Calculated properties

formula  space group  system  method  remark  computed VBM–CBM gap [eV]
Ba2SSe  R-3m  [0001] axis strained uniaxially by -0.8%  r2SCAN  -  2.44
CoMn  Pmma  P = 8 GPa  SOGGA  -  0.00
GaAgCdSe2S  P1  -  PBEsol  doubtful: the gap is so narrow that the bands may be crossed or inverted  0.04
Zr4PdPt3Ge4  P-43m  -  HSE06  -  1.29
TiSiC2  R3m  -  r2SCAN  -  1.55
NiNa2O2  R-3m  -  LDA  -  0.00
RhCuSe2  R-3m  -  HSE06  -  0.00
Ni3Au3Ag2  Fmm2  -  HISS  doubtful: the cell isn't fully relaxed  0.00